Pt$_3$Pd$_2$Cu (space group P$\bar{3}$m1, No. 164) was studied in HSE06, where its density of states within about 0.2 eV of the Fermi level equals 0.952 states/eV per atom.
Ta$_2$V$_5$ (space group I4/mmm, No. 139) (fixed Ta$_2$Nb$_5$ cell) was studied in r2SCAN+D3(BJ)-ATM, where its density of states within about 0.2 eV of the Fermi level equals 1.835 states/eV per atom.
Within r2SCAN+rVV10, MnAu$_5$ (space group P$\bar{6}$2m, No. 189) (+2.25% [0001]/[1$\bar{1}$00] shear strain) is found to have a density of states within about 0.2 eV of the Fermi level of 0.335 states/eV per atom, a spin polarisation near the Fermi level of -20.04 %, a largest spin moment on one atom of 4.402 μB, an energy relative to the unstrained cell of 0.721 meV/atom and a shear stress of 0.635 GPa.
Hf$_2$Zr$_3$Cu (space group P4/mmm, No. 123) was studied in LDA, where its density of states within about 0.2 eV of the Fermi level equals 1.176 states/eV per atom.
strontium disilicide (space group P6$_3$mc, No. 186) (fixed BaSi$_2$ cell) was studied in r2SCAN+D3(BJ), where its density of states within about 0.2 eV of the Fermi level equals 0.129 states/eV per atom.
AgNNi3 (space group #221) (ε_biax = +3% in the (001) plane) was studied in HSE06, where its density of states within about 0.2 eV of the Fermi level equals 0.128 states/eV per atom, its spin polarisation near the Fermi level equals -16.38 % and its largest spin moment on one atom equals 0.938 μB.
La$_2$OsPd (space group Amm2, No. 38) was studied in HSE06, where its density of states within about 0.2 eV of the Fermi level equals 0.316 states/eV per atom and its mean Fermi velocity equals 4.829 10⁵ m/s.
MgLaNi2P2 (space group P-3m1) (-0.5% biaxial strain in the (11-20) plane) was studied in LAK, where its density of states within about 0.2 eV of the Fermi level equals 0.464 states/eV per atom.